DFT results

We ran r2SCAN+rVV10 with PBEsol's Born charges and ε∞ on TiO₂:Sc (rutile, 2 Sc_Ti + 1 V_O in 8 f.u.) (most stable configuration found, (101)-oriented film coherently strained on IrO₂, P1 symmetry, axes of the ideal rutile cell, monodomain, 0 K, fixed strain) (remark: this method missed its lab check; r2SCAN+rVV10 missed a lab check of how strain shifts anatase's soft mode; undoped rutile TiO2 comes out much too soft) and found that its induced polarization along the film normal at E = 1 MV/cm (softer bias polarity) is 3.68 μC/cm2 and its volumetric energy storage density (ESD) at 1 MV/cm across the film thickness in the softer bias polarity is 1.84 J/cm³. We ran DD-PBE0 + transition-state theory with r2SCAN prefactors on an O vacancy in amorphous Ga-Zn oxide (Ga:Zn = 1:1) (162-atom sample no. 5) (remark: a learned potential made the glass; not checked against measurements; the highest saddle's energy is only estimated; a lower path may be missing) and found that its common logarithm of the defect's effective diffusion coefficient in cm² s⁻¹, 100 °C, E_F = E_C, trapping at charge 0 included is -41.1, its common logarithm of the defect's effective diffusion coefficient in cm² s⁻¹, 200 °C, E_F = E_C, trapping at charge 0 included is -32.4, its common logarithm of the defect's effective diffusion coefficient in cm² s⁻¹, 300 °C, E_F = E_C, trapping at charge 0 included is -26.8 and its common logarithm of the defect's effective diffusion coefficient in cm² s⁻¹, 400 °C, E_F = E_C, trapping at charge 0 included is -23.0. When the etch step (*Ge)2(*GeH)Ge(OH) + HCl(g) → (*Ge)2(*GeH)GeCl + H2O(g) (HCl replacing OH) on slab of Ge(100)-(2×1) with one OH and one H bonded to every dimer, OH lining one side of the row and H the other (at the Ge that starts bonded to O at 1.80, Ge at 2.44, Ge at 2.45 and Ge at 2.52 Å, whose 1.80 Å bond breaks, 1.28 nm² cell) is calculated with HSE06-D3(BJ)//r2SCAN+rVV10 with a CCSD(T) cluster correction (remark: not checked against measurements), the E(separated products) − E(separated reactants) is -0.59 eV, the energy of the adsorbed products relative to the separated reactants is -1.15 eV and the E_des of the gaseous product is 0.55 eV. When a metal with a share of the trapped electrons at interstitial H (charge -1; with two electrons trapped on metals) in amorphous gallium-zinc oxide (1:2 Ga:Zn) is calculated with LAK on r2SCAN geometries (remark: such values missed their lab check; a learned potential made the glass; some sites may ionize in a larger cell; some sites include a lasting rearrangement of the glass; most sites are probably less stable than at charge +1), the largest magnitude of the ⁷¹Ga quadrupole coupling constant C_Q over 5 sites where the metal is Ga is 26.3 MHz and the 1σ width of the distribution of ⁷¹Ga quadrupolar coupling magnitudes C_Q over 5 sites where that atom is gallium is 3.2 MHz. We ran transition-state theory on r2SCAN+rVV10 (no better than guessing on published processes) on the initial uptake of bis(cyclopentadienyl)ruthenium after the inhibitor (dimethylamino)trimethylsilane (100 Pa; a layer with a one-molecule gap in each cell wherever it stays, which leaves SiOCH with none) on bare Ru(0001) vs. methylated a-SiO₂ as a SiOCH model (2.8 nm⁻² Si-CH₃, 1.4 nm⁻² OH) (precursor gas at 10 Pa) (remark: this method missed its lab check on sticking probabilities; first steps on ideal surfaces, not a film's selectivity; one patch of a glass that a learned potential made; the slab may have a lower form; this approach missed its lab check on selectivity; uptake on Ru(0001) may be too high; uptake on SiOCH may be too low) and found that its log10 of the uptake selectivity for Ru(0001) over SiOCH (ratio of rates) at 150 °C is 23.9, its log10 of the uptake selectivity for Ru(0001) over SiOCH (ratio of rates) at 250 °C is 19.2 and its log10 of the uptake selectivity for Ru(0001) over SiOCH (ratio of rates) at 350 °C is 16.1. We ran r2SCAN+rVV10 on the clean (100) surface of MgO following HF adsorption to a coverage of 11.4 molecules/nm² (1.41 nm² slab cell) (remark: a rebuilt layer, which a real surface needn't reach; from a provisional projection) and found that its avg. ICOHP (O–Mg back bonds, intact), before modification, surface O binding 1 added H is -1.45 eV and its mean ICOHP per intact O–Mg back bond in the modified surface, surface O carrying 1 added H is -1.13 eV. We ran rev-vdW-DF2 on the reaction RuOF* → RuO* + F* on Ru(0001) precovered with 5.9 N per nm² (1.02 nm² cell) (remark: this method missed its lab check on clean surfaces' barriers; the barrier may be too high, as the path starts above the reactants' lowest state) and found that its reaction barrier measured from the adsorbed reactant is 1.03 eV, its activation energy of the reverse reaction from the separately adsorbed products is 1.24 eV and its change in apparent activation energy relative to the clean surface, both measured from the gas phase is 1.23 eV. We ran B3LYP-D4/C-PCM with no outer waters on [Ta(C₄H₃O₆)(OH)₃]⁻(aq) (distorted octahedral, singlet, ligand bound by 1 alcohol O and 2 carboxyl O, protonated at alcohol O; ligand, in any protonation state: L-tartrate) and found that its bond length from Ta to the ligand's alcohol O is 1.977 Å, its shortest distance from Ta to a coordinated carboxyl O atom is 2.149 angstrom, its longest Ta–O(carboxyl) bond length is 2.162 angstrom, its length of the shortest Ta–OH bond is 1.924 angstrom and its length of the longest tantalum–hydroxide bond is 1.933 angstrom. We ran r2SCAN ΔSCF on r2SCAN+rVV10 geometries on a C atom (bonded to H, O and 2 C) of intact adsorbed iPrOH on bare, unpassivated (110) NiAl (adsorbed at a surface density of 1.08 × 10¹⁴ per cm²) (remark: not checked against measurements; the hole is probably overscreened in this small cell) and found that its core-level C 1s binding-energy shift (relative to C bonded to H, O and 2 C in gaseous iPrOH, after adding the adsorbate-free surface's work function) is -0.49 eV and its final-state (screening) part of the C 1s shift (relative to C bonded to H, O and 2 C in gaseous iPrOH, after adding the adsorbate-free surface's work function) is -2.22 eV. When Mo(PF)F(ads) → Mo(PF)(ads) + F(ads) on the Mo(110) surface is calculated with r2SCAN+rVV10//rev-vdW-DF2 (remark: the same calculation in rev-vdW-DF2 missed its lab check), the reaction barrier measured from the adsorbed reactant is 0.60 eV. When Ta on Si's site in Ta2Si in I4/mcm is calculated with PBEsol + dilute-defect thermodynamics (remark: not checked against measurements), the apparent defect formation energy at 300 °C, stoichiometric composition is 3.30 eV, the E_f^eff (300 °C, 0.2 at.% excess Si) is 5.80 eV and the E_f^eff (300 °C, 0.2 at.% excess Ta) is 0.00 eV. We ran LDA on Ruddlesden-Popper Sr5Ti4O13 ((001) film at +3% biaxial strain, space group Cmc21, the ideal Ruddlesden-Popper cell's axes a ≤ b) (remark: not checked against measurements; the cell is polar, so this may be a frozen ferroelectric's response) and found that its polarization estimated from nominal ionic charges is 23.4 μC/cm2. We ran LC-ωPBE-D3(BJ)/SMD//B3LYP-D4 on Si–O bond rupture in the SiF₃-OSi(NH₂)₃ cluster model of silicon oxynitride on reaction with H2O in aqueous medium (in pure water, 3 extra waters treated explicitly, associative pathway other than the most favorable one found) (remark: this method missed its lab check) and found that its effective activation Gibbs energy at 25 °C (maximum rise above the lowest preceding minimum, reactants included) is 54.4 kJ/mol. We ran HSE06 on r2SCAN geometries on an O vacancy (charge +1; the missing O was bonded to 2 In and 1 Ga; nearest metals Ga at 1.7 Å, In at 2.0 Å, In at 2.1 Å, In at 3.1 Å and Ga at 3.2 Å) in amorphous In-Ga-Zn oxide (In:Ga:Zn = 4:2:3) (remark: not checked against measurements; a learned potential made the glass; this form is never the stable one in HSE06) and found that its second-moment width √M_2 of the full In, Ga and H ESR hyperfine envelope is 135.1 mT, its rms width of the whole ESR spectrum from In, Ga and H hyperfine coupling with the dominant nucleus omitted is 74.4 mT and its spin PR (fraction of the ~170-atom supercell) is 0.080. When the vacancy-iron pair (V_N–Fe_Ga) in wurtzite gallium nitride (charge +2, spin 2, about Cs symmetry, nucleus: Ga with 3 N at 1.87 to 1.88 Å, 3.66 Å from the atom with the most spin) is calculated with r2SCAN on HSE06 geometries (remark: the isotropic part lacks core polarization; in a test radical the isotropic part was over 25% off the all-electron value), the Fermi contact term for ⁶⁹Ga is 3.98 MHz and the dipolar hyperfine coupling T(⁶⁹Ga) (A∥ = A_iso + 2T) is -1.36 MHz. When the SF₄ adsorption complex on OH-covered amorphous Al₂O₃, with 7.2 OH groups/nm² (coverage 0.90 per nm², reacted: split into SOF2 (with O from the surface, unbound), HF (with H from the surface, unbound) and F (on Al), 2 S-F bonds opened) is calculated with HSE06-D3//r2SCAN+rVV10 (remark: not checked against measurements; one small patch, and a learned potential made the glass; the surface is metastable, as it has a lower form; other products may be lower), the reactive chemisorption energy, gas-phase reference (negative = exothermic) is -2.89 eV. We ran RPBE//PBE0-D3(BJ) on the gas-phase reaction Al(C2H5)2(dmap) → Al(dmap) + CH3CH2CH2CH3 (dmap: 1-dimethylamino-2-propoxide) (remark: not checked against measurements) and found that its ΔH_r(T = 298 K) is 81.0 kJ/mol. We ran r2SCAN on an interstitial iron atom in 4H-silicon carbide in P6₃mc (4H, neutral charge state, 2 unpaired electrons) and found that its d_NN(Fe–C) is 1.90 angstrom, its Fe–C distance to the 2nd nearest C atom is 2.02 angstrom, its Fe–C distance (3rd to 4th nearest C atoms) is 2.03 angstrom, its separation between the iron atom and each of its 2 nearest silicon atoms is 2.24 angstrom, its distance between Fe and its 3rd closest Si neighbor is 2.26 angstrom and its 4th shortest Fe–Si interatomic distance is 2.28 angstrom. We ran PBE0-D3(BJ)//ωB97X-D3(BJ) on gaseous RhFCl (name: chlorofluororhodium) (remark: not checked against measurements; a ground state's spin is unsure) and found that its AIE is 10.44 eV. We ran ωB97M-V/C-PCM//B3LYP-D4 on Hf–N bond breaking by acid (H₃O⁺) hydrolysis at an oxidized hafnium nitride surface in water (cluster model: Hf(OH)₃-NH₂) (1 M etchant, +3 explicit H2O, hydrolytic cleavage) (remark: this method missed its lab check; includes the metal's uptake of water; the metal may hold too few waters) and found that its Gibbs free energy of the reactant complex relative to the separated reactants at 25 °C is -185.9 kJ/mol, its free energy change from the separate reactants to the Hf-N bond-breaking transition state at 25 °C is -116.4 kJ/mol and its relative free energy of the product complex (PC) at 25 °C, with the sum of the isolated reactants set to zero is -174.4 kJ/mol. We ran r2SCAN+rVV10 on the (101̄0)-oriented 180° domain wall in Ga₀.₇₅₀La₀.₂₅₀N with the wurtzite structure (inversion boundary IDB* with zigzag structure, one sample of random alloy disorder on 216 sites) and found that its ⟨d(Ga)⟩ in the domain interior is 1.985 angstrom, its ⟨d(La)⟩ in the domain interior is 2.396 angstrom, its mean Ga bond length at the domain wall is 1.973 angstrom and its mean La bond length at the domain wall is 2.420 angstrom. When an O atom (bonded to 2 In and 1 Ga; 2.79 Å from the defect) at an O vacancy holding one H (charge +1; as H on metal; the missing O was bonded to 3 In; nearest metals In at 2.0 Å, In at 2.1 Å, In at 2.2 Å, In at 3.2 Å and Ga at 3.6 Å) in amorphous In-Ga-Zn oxide (In:Ga:Zn = 3:1:1) is calculated with HSE06 on r2SCAN geometries (remark: such values missed their lab check; a learned potential made the glass), the ¹⁷O QCC (C_Q) is 3.94 MHz. When an aluminum vacancy in wurtzite aluminum nitride (net spin moment: 2 μB for charge -1, 1 μB for charge -2) is calculated with r2SCAN + one-dimensional multiphonon theory with HSE06 coupling (remark: from an extrapolated curve; other routes probably dominate; such values missed their lab check badly, and real capture can be far faster), the hole-capture cross section of the -2 charge state at 300 K, direct multiphonon process is 8.4e-21 cm². When gaseous Ru(EtCp) (name: (ethylcyclopentadienyl)ruthenium) is calculated with ωB97M-V//ωB97X-D3(BJ), the vertical ionization energy is 5.55 eV. We ran transition-state theory on ωB97M-V//r2SCAN+rVV10 on the reaction N-H* + Hf(NMe2)4 → N-Hf(NMe2)3* + HNMe2 (Hf(NMe2)4 = tetrakis(dimethylamido)hafnium) at a full inhibitor layer of butanoic acid (bound by nPrCOOH + NH2* → C4H7O2* + NH3; 4.3 per nm²) on amorphous Si₃N₄ with surface densities of 4.3 NH₂ and 4.3 NH per nm² (cell footprint 1.16 nm², gas pressure set to 10 Pa) (remark: not checked against measurements; from a constrained structure, not a true saddle; its edge-sharing tetrahedra may be unusually reactive; one patch of a glass that a learned potential made; the final products' energy is unknown; the slab has a lower form; with estimated vibrations) and found that its log10 of the site-normalized net reaction rate in s⁻¹ at 150 °C, with competing channels neglected is -53.3, its log10 of the site-normalized net reaction rate in s⁻¹ at 250 °C, with competing channels neglected is -44.4 and its log10 of the site-normalized net reaction rate in s⁻¹ at 350 °C, with competing channels neglected is -38.3. We ran PBEsol + Landauer transport on the Σ43 (335)[1-10] symmetric tilt grain boundary in fluorite NiSi2 (remark: the same calculation in r2SCAN missed its lab check on pure metals' clean boundaries) and found that its area-normalized resistance is 2.88 fΩ m², its mean electron reflectance is 63.6 % and its conductance per area from the Landauer formula is 0.2208 ×10¹⁵ S/m². We ran r2SCAN on Si-site Pb impurity at the 30-degree Shockley partial dislocation in silicon (Si) in Fd3̄m (Burgers vector 1/6⟨112⟩, line along ⟨110⟩, glide plane (111), core structure: glide set, with its core atoms paired along the line, one defect per 15.4 Å of line) and found that its shortest bond length of Pb at the dislocation core in the 0 charge state is 2.57 angstrom, its q_Löwdin(Pb) at the dislocation core, defect charge q = 0 is 0.08 e, its distance from the dislocation core center to the most stable site, q = 0 is 3.3 angstrom and its Voronoi excess volume, before segregation, of its most favourable core site at charge 0 is 5.3 %. We ran r2SCAN+rVV10 on polar Pca2₁ Hf₀.₅Zr₀.₅O₂ with cation-site La and anion-site F fractions of 6.25% and 3.12% respectively (fully relaxed (zero stress), one Hf₁₅Zr₁₅La₂O₆₂F₂ SQS realization, single ferroelectric domain, Voigt axes 1 ∥ long lattice vector and 3 ∥ P counted from fluorite) (remark: not checked against measurements) and found that its stiffness tensor element c11 is 350 GPa, its stiffness tensor element c22 is 381 GPa, its stiffness tensor element c33 is 372 GPa, its stiffness tensor element c23 is 132 GPa, its stiffness tensor element c13 is 110 GPa and its stiffness tensor element c12 is 144 GPa. We ran ωB97M-V//ωB97X-D3(BJ) on cleavage of free HfFCl₃⁺ into HfCl₃ and F with the charge retained on the F fragment (remark: not checked against measurements) and found that its ΔE of dissociation at 0 K is 12.79 eV. When gaseous RuCl2(CO)2⁻ (doublet, anion of: dicarbonyldichlororuthenium) is calculated with ωB97X-D3(BJ), the Hirshfeld charge on Ru is 0.26 e, the Hirshfeld charge on each Cl atom is -0.46 e, the net Hirshfeld charge of each carbonyl (CO) ligand is -0.17 e, the Hirshfeld spin population ρ_spin(Ru) is 0.99, the per-atom Cl Hirshfeld spin population is 0.01 and the Hirshfeld spin density on each carbonyl ligand is 0.00. We ran optB88-vdW//rev-vdW-DF2 on adsorbed CF₂CCHC(CF₂)OH on Al-terminated θ-CuAl₂(001) (remark: the same calculation in rev-vdW-DF2 missed its lab check on binding energies; some starts fell apart, so it may be short-lived) and found that its ΔG_ads (harmonic approximation, 200 °C, 10 Pa) is -1.92 eV, its ΔG_ads (harmonic approximation, 300 °C, 10 Pa) is -1.59 eV and its ΔG_ads (harmonic approximation, 400 °C, 10 Pa) is -1.26 eV. When the reaction Cu(CF3C(O)CC(CF3)O)(vtms)* → Cu(vtms)* + CF3C(O)CC(CF3)O* on Cu(111) (vtms: vinyltrimethylsilane, SiC5H12) is calculated with RPBE//rev-vdW-DF2 (remark: this method puts whole depositions too far uphill), the reaction energy for separately adsorbed reactants and products is -0.13 eV.